Task: estimate the DFT (PBEsol) result for the (010) surface of KCl2 (space group C2/m) (8.7 Å film).
Answer: surface energy 0.3 J/m²